DFT results

formula  system  theory  remark  QTAIM charge of the attacked Y center [e]  leaving O Bader charge [e]
Y2O3 glass  reaction Y-O + H2 → Y-H + H-O of one molecule with one Y-O bond, molecule-free reference at a typical 2.49 Å bond, attacked Y 5-fold coordinated by O, leaving O bound to 4 Y at 102°, 114° and 115° to the bond  r²SCAN+rVV10  a learned potential made the glass  2.18  -1.48